{"compound": "cubic gallium(III) arsenide (GaAs)", "space_group": "#216", "system": "Cr on Ga's site at the As core of the perfect 60° dislocation, Burgers vector 1/2⟨110⟩, line along ⟨110⟩, glide plane (111), core structure: glide set, with a 5/7 ring and a single period, one defect per 16.0 Å of line", "method": "DFT (r2SCAN)", "remark": "this method missed its lab check in Si", "E_b to the dislocation (E_b > 0 attractive), E_F − E_VBM = 0.16 eV [eV]": 0.89, "E_b to the dislocation (E_b > 0 attractive), E_F − E_VBM = 0.72 eV [eV]": 0.84}
{"compound": "CdTe", "space_group": "F-43m", "system": "Al on Cd's site at the Te core of the Frank partial of interstitial type, Burgers vector 1/3⟨111⟩, line along ⟨110⟩, fault plane (111), lowest core structure found, one defect per 18.5 Å of line", "method": "DFT (r2SCAN)", "remark": "this method missed its lab check in Si; includes the potential of a charged line, which depends on the cell", "defect–dislocation interaction energy at defect charge q = +1, with attraction counted as positive [eV]": 0.39}
{"compound": "hexagonal aluminum nitride (AlN)", "space_group": "#186", "system": "substitutional Ti on the Al site at a mixed-type threading dislocation with b = a + c, 1/3⟨11-23⟩ dislocation on (1-100), line parallel to [0001], energetically preferred core among those found, defect–defect distance along the line 10.0 Å", "method": "DFT (r2SCAN)", "remark": "this method missed its lab check in Si; may not be converged with the cell's size", "E_b to the dislocation (E_b > 0 attractive), E_F − E_VBM = 0.9 eV [eV]": 1.07, "E_b to the dislocation (E_b > 0 attractive), E_F − E_VBM = 3.58 eV [eV]": 2.33}
{"compound": "cubic silicon (Si)", "space_group": "#227", "system": "O_Si at the 90° Shockley partial, Burgers vector 1/6⟨112⟩, line along ⟨110⟩, glide plane (111), core structure: glide set, with the double-period reconstruction, one defect per 15.4 Å of line", "method": "DFT (r2SCAN)", "remark": "this method missed its lab check", "E_b to the dislocation (E_b > 0 attractive), E_F − E_VBM = 0.07 eV [eV]": 2.07, "E_b to the dislocation (E_b > 0 attractive), E_F − E_VBM = 0.59 eV [eV]": 2.03}